Simulation summary

DFT (r2SCAN) predicts that Pca2₁ HfO2 with 6.25% Ca on cation sites, compensated by vacancies on 3.12% of O sites ((111) film at +2% biaxial strain, one quasi-random Hf30Ca2O62 cell, uniform polarization reversal with oxygen crossing the cation planes, through Pbcm) (remark: not checked against measurements) has a ferroelectric switching energy barrier of 167.8 meV per formula unit, an energy of the switched state relative to the initial state, with the dopant sites unchanged of -1.7 meV per formula unit and a Psp (half the switching charge along c) of 69.1 μC cm⁻².
DFT (r2SCAN) gives wurtzite AlN with Mg on 16.7% of the cation sites and Si on 16.7% of the cation sites ((0001) film at -2% biaxial strain, one quasi-random Al32Mg8Si8N48 cell, lowest unconstrained path found for polarization reversal in 48 formula units) (remark: not checked against measurements) a ferroelectric switching energy barrier of 85.6 meV per formula unit.